Computed values

We ran PBEsol on CaPbAl2O5 [Cm, no. 8] and found that its hole mass (harmonic mean over directions) is 1.473 m_e and its median energy of the optical transitions is 6.871 eV.

We ran MS-PBEl on Tl2RbAsF6 [Fm-3m, no. 225] and found that its hole mass (harmonic mean over directions) is 1.902 m_e.

We ran AK13 on Al4B3P3As4 [R3m, no. 160] (-0.75% uniaxial strain parallel to [0001]) and found that its hole mass (harmonic mean over directions) is 0.353 m_e.

When C2H6Hg [P2_1/c, no. 14] is calculated with LDA (remark: doubtful), the hole mass (harmonic mean over directions) is 2.086 m_e.

We ran r2SCAN+D3(BJ) on Bi2Sb4SeTe8 [P3m1, no. 156] and found that its hole mass (harmonic mean over directions) is 0.138 m_e.

We ran r2SCAN+D3(BJ) on AlAsSiS [P3m1] (-0.5% biaxial strain in the (0001) plane) and found that its hole mass (harmonic mean over directions) is 0.505 m_e, its median energy of the optical transitions is 5.203 eV, its energy relative to the unstrained cell is 0.586 meV/atom and its mean in-plane stress, positive in tension is -0.817 GPa.

When t-zirconium dioxide (+1.5% shear, axes [100] and [001]) is calculated with HSE06 (remark: doubtful), the hole mass (harmonic mean over directions) is 1.490 m_e.

We ran rVV10 on C5H10N10O2 [P-1, no. 2] and found that its hole mass (harmonic mean over directions) is 4.628 m_e.

We ran PBEsol on In4Hf2SiO12 [P1, no. 1] (remark: doubtful) and found that its hole mass (harmonic mean over directions) is 4.220 m_e.

We ran TASK on ordered Cs0.5K0.25Rb0.25Mg0.5Cd0.5Sb [Fmm2, no. 42] (uniaxial [100] strain of +2.4%, laterally clamped) and found that its hole mass (harmonic mean over directions) is 0.465 m_e.

When Pb2Zr3O8 [C2/m] is calculated with PBEsol, the hole mass (harmonic mean over directions) is 0.785 m_e.

When ScGa3Al3N7 [Cm, no. 8] (uniaxial [010] strain of -4.5%, laterally clamped) is calculated with PBEsol, the hole mass (harmonic mean over directions) is 0.960 m_e, the energy relative to the unstrained cell is 27.37 meV/atom and the uniaxial stress, positive in tension is -17.54 GPa.

We ran r2SCAN+rVV10 on C10H6O6 [C2/c, no. 15] (under 4.5 GPa pressure) and found that its hole mass (harmonic mean over directions) is 1.612 m_e.

When ordered Cu2MgSi0.5Ge0.5S4 [Amm2, no. 38] is calculated with MS1, the hole mass (harmonic mean over directions) is 0.664 m_e.

We ran PBEsol+D3 on Cu2ZnGeS4 [Ama2] (remark: doubtful: the gap is so narrow that the bands may be inverted) and found that its hole mass (harmonic mean over directions) is 0.236 m_e.

When ordered Cd0.75Mg0.125Zn0.125S0.75Se0.25 [Fmm2, no. 42] (biaxially strained by +3.6% in the (010) plane, cell otherwise fixed) is calculated with r2SCAN, the hole mass (harmonic mean over directions) is 0.400 m_e and the mean in-plane stress, positive in tension is 4.231 GPa.

We ran r2SCAN on CsNaGeF6 [P312, no. 149] (remark: doubtful) and found that its hole mass (harmonic mean over directions) is 3.697 m_e.

We ran MGGAC on KAu2P [I-42d, no. 122] and found that its hole mass (harmonic mean over directions) is 0.321 m_e.

When C27H22N2O [P-1, no. 2] is calculated with LDA, the hole mass (harmonic mean over directions) is 2.548 m_e.

When AgScF4 [P4/mmm, no. 123] is calculated with HSE06 (remark: doubtful), the hole mass (harmonic mean over directions) is 4.080 m_e.

When C6BrI2N3O6 [C2] is calculated with r2SCAN+D3(BJ), the hole mass (harmonic mean over directions) is 1.718 m_e.

We ran r2SCAN+D3(BJ) on nitrogen [P6_3/mmc, no. 194] (under 1 GPa pressure) (remark: doubtful) and found that its hole mass (harmonic mean over directions) is 2.579 m_e.

We ran r2SCAN on LaAlGeN2O2 [P3m1, no. 156] and found that its hole mass (harmonic mean over directions) is 1.460 m_e.

We ran LDA on GaB4As3PSb [P1, no. 1] and found that its hole mass (harmonic mean over directions) is 0.232 m_e.